Crystal & Symmetry & System & Theory & Result & experiment \\
\hline
V2TaMoP4 & P-6m2, #187 & ε_biax = -1% in the (0001) plane & DFT (PBE) & lattice constant a 3.184 Å; lattice constant c 25.79 Å; density 7.372 g/cm³; mean distance to the nearest neighbour 2.420 Å; shortest distance from Mo to its first shell of neighbours 2.457 Å; longest distance from Mo to its first shell of neighbours 2.458 Å & - \\
barium copper zirconium oxide BaCuZrO$_4$ & I4mm, #107 & at 8 GPa & DFT (PBEsol) & lattice constant a 3.748 Å; lattice constant c 12.61 Å; density 6.677 g/cm³; mean distance to the nearest neighbour 2.062 Å; shortest distance from O to its first shell of neighbours 1.874 Å; longest distance from O to its first shell of neighbours 2.092 Å & - \\
Zr-Ir-Ni-Al compound Zr$_6$IrNi$_6$Al$_{16}$ & Fm$\bar{3}$m, #225 & - & DFT (PBE) & lattice constant a 12.12 Å & - \\
molybdenum nickel phosphide Mo$_2$Ni$_3$P & P6$_3$/mmc, #194 & - & DFT (PBE) & lattice constant a 4.749 Å; lattice constant c 7.386 Å & a = 4.688, c = 7.601 Å (MgZn2 type, X-ray diffraction) \\
orthorhombic Ag$_3$Sn & - & +0.75% uniaxial strain along [100] & DFT (PBE) & lattice constant a 4.925 Å; lattice constant b 6.068 Å; lattice constant c 5.212 Å; density 9.430 g/cm³; mean distance to the nearest neighbour 2.974 Å; shortest distance from Ag to its first shell of neighbours 2.967 Å & Ag3Sn (Pmmn): a = 2.99, c = 4.81 Å (on the paper's own axes); unstrained Ag3Sn (Cu3Ti type (oP8), Pmmn): density = 9.93 g/cm³ \\
Pb$_3$C$_2$Ge & P3m1, #156 & at 2 GPa & DFT (PBEsol) & lattice constant a 3.871 Å; lattice constant c 10.02 Å; density 9.173 g/cm³; mean distance to the nearest neighbour 2.342 Å; mean distance from the Pb site to its first shell of neighbours 2.320 Å & - \\
cobalt palladium nickel silicide CoPdNi$_2$Si$_8$ & Cm, #8 & -0.8% biaxial strain in the (001) plane & r2SCAN meta-GGA & lattice constant a 12.67 Å; lattice constant b 3.796 Å; lattice constant c 6.749 Å; density 5.250 g/cm³; mean distance to the nearest neighbour 2.312 Å; shortest distance from Pd to its first shell of neighbours 2.434 Å & - \\
thallium aluminum arsenide TlAlAs$_2$ & P4/mmm, #123 & at 3 GPa & DFT (PBEsol) & lattice constant a 3.463 Å; lattice constant c 6.735 Å; density 7.836 g/cm³; mean distance to the nearest neighbour 2.759 Å; shortest distance from Al to its first shell of neighbours 2.756 Å; longest distance from Al to its first shell of neighbours 2.756 Å & - \\